Computed values

Q: What does r²SCAN give for HoNi4In (space group P63mc)?
A: The cell volume per atom is 14.1 A^3/atom.